Computed values

We ran HISS on a regular Ge-Ge bond with 2 added F in the interfacial region of nitrided GeO2 on Ge(001) (1.1 Å into the Ge from interface 2) (remark: one site in one model; a metastable level in HSE06; includes a wider rearrangement of the stack; the same calculation in HSE06 missed its lab check) and found that its E(+2/+1) − E_V, with E_V of Ge is 0.62 eV.